* HfZrTiRuN₄ (space group P2/m): DFT-r2SCAN shortest bond length from Ru to its first coordination sphere 2.195 Å, distance from Ru to its farthest first-shell neighbor 2.202 Å
* LiLa₂RuO₆ (space group P2₁/c): DFT-r2SCAN shortest bond length from Ru to its first coordination sphere 1.952 Å, distance from Ru to its farthest first-shell neighbor 1.960 Å
* RuGe (space group C2/m): DFT-PBEsol shortest bond length from Ru to its first coordination sphere 2.470 Å, distance from Ru to its farthest first-shell neighbor 3.022 Å
* Ru₂CuAl₆ (space group C2/m): DFT-r2SCAN shortest bond length from Ru to its first coordination sphere 2.575 Å, distance from Ru to its farthest first-shell neighbor 3.187 Å